DFT results

Compound, Space group, System, Functional, Remark, Result
first intermediate in the aqueous cleavage of the Si-O bond of Si(CH3)(OH)2-OH (a cluster model of a low-k organosilicate) by H3PO4, -, "3 further explicit waters, etchant at 1 mol/L, associative path; at this point: adduct", B3LYP-D4/C-PCM, -, interatomic distance r(Si-O) for the bond to the departing group 1.685 Å
Al(CH3)3(a) + MoO2Cl2(a) → Al(CH3)3Cl(a) + MoO2Cl(a) on a Mo(110) surface, -, -, harmonic transition-state theory on RPBE//rev-vdW-DF2, "only an estimate, as no saddle converged", log10 of the forward rate constant in site⁻¹ s⁻¹ at 200 °C and unit coverages 2.6; log10 of the forward rate constant in site⁻¹ s⁻¹ at 300 °C and unit coverages 4.4; log10 of the forward rate constant in site⁻¹ s⁻¹ at 400 °C and unit coverages 5.7
Ca atom inserted into amorphous Al2O3, -, "charge state +2, averaged over cells", r2SCAN+rVV10 on r2SCAN geometries, "not checked against measurements; a learned potential made the glass; may be too low, as a lower state was found", migration barrier over 10 Å from the lowest-energy site 4.05 eV
amorphous phase of In-Ga-Zn-O with 1:4:1 cation stoichiometry, -, "O atom (bonded to 1 In and 2 Ga at 1.96 to 2.22 Å), melt-quench model no. 1, without defects", r2SCAN with semicore states, such values missed their lab check; a learned potential made the glass, ¹⁷O C_Q 4.23 MHz
Hf_Zr in free-standing monolayer 1T-ZrSe2, -, -, r2SCAN+rVV10, the carrier is lower when delocalised; such values missed their lab check, transition level ε(0/2+) measured from the VBM -0.73 eV; transition level ε(0/2+) measured down from the CBM 1.57 eV; defect level ε(+2/0) with respect to the vacuum level -6.72 eV
adsorbed Ir cluster of 3 atoms on alpha-cristobalite SiO2 (101) having 4.9 Si-CH3 terminations per nm², -, -, r2SCAN+rVV10, "this method missed its lab check; reactions weren't searched for, so a lower one may exist", energy of the configuration with broken surface bonds relative to the lowest-energy intact one -2.09 eV
outward diffusion of O at the Si-terminated MnP-type RhSi(011) surface, -, "axes b < a < c, 1.3 O atoms/nm², from its most stable site 2.15 to 4.3 Å deep to that up to 2.15 Å deep", RPBE on rescaled rev-vdW-DF2 geometries, "not checked against measurements; a whole plane shifted sideways, so it may depend on the slab's size", overall barrier height excluding zero-point energy 0.16 eV
La_Hf–V_O pair at the 180° (010) DW in polar o-phase HfO2 (Pca2_1), -, "wall propagation by O passage through the cation plane, tetragonal mode flipped with zero polar-layer shift (local Pbca stacking), total defect charge +1, sites (0, 0, 0) and (-0.25, -0.25, -0.25) of the nonpolar prototype cell, 3-fold O site, areal pair density 1/(53 Å²)", LDA on r2SCAN+rVV10 geometries, not checked against measurements, pristine-wall migration barrier for the same area of wall 0.840 eV
amorphous phase of In-Ga-Zn-O with 1:1:2 cation stoichiometry, -, "In atom (neighbours O at 2.08, 2.14, 2.23, 2.26, 2.27 and 2.36 Å; nearest metal Zn at 2.99 Å; 5.22 Å from the defect) at an O vacancy holding one H (charge 0; as H on metal; the missing O was bonded to 1 Ga and 2 Zn; nearest metals Ga at 1.8 Å, Zn at 2.1 Å, Zn at 2.7 Å, Zn at 2.8 Å and Zn at 3.7 Å)", LAK on r2SCAN geometries, a learned potential made the glass; it may ionize in a larger cell; this form is never the stable one in HSE06, l = 0 component of the spin population in the atom's PAW augmentation sphere 0.003 electrons; p-orbital spin population in the atom's PAW sphere 0.001 electrons; on-site d spin population (PAW sphere) 0.001 electrons
RuCl3 on Al-terminated RuAl(100), -, -, optB88-vdW//rev-vdW-DF2, "the same calculation in rev-vdW-DF2 missed its lab check on binding energies; a bond is so stretched that an adsorbate may be little more than its pieces; some starts fell apart, so it may be short-lived", "adsorption Gibbs free energy ΔG_ads(T, p) at T = 200 °C and p = 10 Pa, harmonic approximation -4.56 eV; adsorption Gibbs free energy ΔG_ads(T, p) at T = 300 °C and p = 10 Pa, harmonic approximation -4.27 eV; adsorption Gibbs free energy ΔG_ads(T, p) at T = 400 °C and p = 10 Pa, harmonic approximation -3.99 eV"
monoclinic O2Zr, "P21/c, #14", "O-site C, charge +3, spin 1/2, on the O site with 3 Zr at a mean 2.09 Å, about C1 symmetry, nucleus: Zr with 6 O at 2.03 to 2.32 Å and 1 C at 2.48 Å, 2.48 Å from the atom with the most spin", PBEsol on HSE06 geometries, -, quadrupolar coupling constant of ⁹¹Zr -32.2 MHz; atomic spin population (Voronoi partitioning) 0.068 electrons
"α-Al2O3(0001) (hydroxylated, bridging OH: 15.3 nm⁻²)", -, "gain peak (mostly the O-H stretch of hydrogen-bonded OH bonded to two Al and Hf; the higher in wavenumber of 2 such) in the infrared difference spectrum (after less before, reacting groups only, field normal to the surface, 20 cm-1 line width) of the step O-HfCl3* + H2O → O-HfCl2(OH)* + HCl (earlier: HfCl4 binds at O-H and loses Cl as HCl), 1.4 nm² per periodic cell", r2SCAN+rVV10, such values missed their lab check in r2SCAN+rVV10; the product may have lower forms, ω_harm 3431 cm-1
gas-phase dissociative electron attachment e⁻ + GeH2Me → GeH2 + CH3⁻, -, -, ωB97M-V//ωB97X-D3(BJ), not checked against measurements, reaction threshold energy from thermochemistry at 0 K 2.04 eV
β-Ga2O3, "C2/m, #12", "C interstitial, M_tot = 0 μ_B at q = 0, M_tot = 1 μ_B at q = -1, metastable state at q = 0", DD-r2SCAN, a lower electronic state was found; one vibration describes it poorly; from an extrapolated curve; such values missed their lab check, "Huang–Rhys factor in charge state -1, starting from the geometry of charge state 0 80"
amorphous In-Ga-Zn oxide (In:Ga:Zn = 3:1:1), -, "Zn atom (bonded to 4 O; 3.37 Å from the defect) at an O vacancy holding one H (charge -1; as H on metal; the missing O was bonded to 3 In; nearest metals In at 1.8 Å, In at 1.9 Å, In at 2.1 Å, Ga at 3.5 Å and In at 3.7 Å)", r2SCAN, "not checked against measurements; a learned potential made the glass; it may ionize in a larger cell; metals trap two of the electrons, and in HSE06 such forms are almost never as stable as charge +1; without the cell's charged background, about 0.2 eV higher per unit of positive charge; with the core hole its sign may differ", "initial-state ΔBE(Zn 1s) vs. the Zn mean in the defect-free film 0.26 eV; initial-state contribution to the Zn 1s binding energy shift, referenced to the same atom with no defect present -0.04 eV"
polar o-HfO2 with 3.12% of the cations replaced by Mg and 1.56% of the O sites left vacant as compensation, -, "uniform switching with polar-spacer interchange, (001) film, ε_biax = -1%, one quasirandom Hf31MgO63 cell", LDA, the same calculation in r2SCAN+rVV10 missed its lab check; real films switch at far lower fields, "intrinsic coercive field from max. dE/dP along the path, forward switching 15.5 MV/cm; ideal coercive field from the steepest point of the switching energy profile, backward 13.6 MV/cm"
wurtzite ZnO(10-10) slab with 11.9 hydrogen atoms adsorbed per square nanometer of its initially bare face, -, "reaction H(g) → H(surface), 1.34 nm² slab cell", rev-vdW-DF2//r2SCAN+rVV10, not checked against measurements, "coverage-averaged reaction energy, 0 → this coverage -2.67 eV"
fcc Ir, "Fm-3m, #225", "Ge on a lattice site adjacent to a single vacancy, at the lowest point of the migration energy curve", PBEsol, this method missed its lab check, V_rel -4.6 Å³
gas-phase reaction WBr5 + H2 → WHBr4 + HBr, -, -, PBE0-D3(BJ)//ωB97M-V, not checked against measurements; spin-orbit coupling is treated only roughly, single-step enthalpy barrier at 298 K from separated reactants 77.1 kJ mol⁻¹
"(2×1) Si(100) with H on every dimer atom, one each", -, "etch step (*Si)2(*SiH)SiH + H2(g) → (*Si)2SiH2 + *SiH2 (H2 breaking the Si-Si dimer bond), 1.18 nm² slab cell", HSE06-D3(BJ)//r2SCAN+rVV10, not checked against measurements, ΔE_ads before reaction (negative if bound) -0.06 eV; reaction energy referenced to the separated reactants -0.23 eV
CaTiO3 (perovskite), -, "(001) epilayer, in-plane strain ε∥ = -3%, space group Pm, pseudocubic a ≤ b", PBEsol on r2SCAN+rVV10 geometries, this method missed its lab check, electronic contribution to the permittivity along a 6.13; optical dielectric constant along the b axis 6.12; optical permittivity ε∞ along c 5.59
γ-InSe, -, "Se-site H, substitutional site 3a, coordination number 3 with In ligands, mean bond length at the site 2.65 Å", r2SCAN+rVV10, -, "shortest H–In bond length, q = -1 1.76 Å; off-center displacement of H (charge state -1) 1.00 Å"
second transition state in the aqueous cleavage of the Si-N bond of Si(NH2)F2-NHSiH3 (a cluster model of silicon nitride) by water, -, "3 further explicit waters, in pure water, associative path; at this point: H transfer", B3LYP-D4/C-PCM, -, interatomic distance r(Si-N) for the bond to the departing group 1.730 Å; imaginary frequency (absolute value) 164 cm-1
"interstitial N2 molecule in InGaZnO4 (amorphous, low density, 5.24 g/cm³)", -, "EF = EC, N2 gas reference", HSE06 (relaxed in HSE06), a learned potential made the glass; not checked against measurements; without dispersion, site-to-site spread (1σ) in formation energy next to voids for charge state 0 0.16 eV